{"compound": "amorphous InGaZnO4", "system": "O atom (bonded to 3 In, 1 Ga and 1 Zn; to 3 In and 1 Ga without the defect; 2.79 Å from the defect) at an O vacancy (charge 0; the missing O was bonded to 1 In and 3 Zn; nearest metals Zn at 1.6 Å, In at 1.7 Å, Zn at 1.8 Å, Zn at 2.8 Å and Zn at 3.3 Å)", "method": "LAK on r²SCAN geometries", "remark": "such values missed their lab check; a learned potential made the glass; includes a lasting rearrangement of the glass", "¹⁷O C_Q [MHz]": -2.83}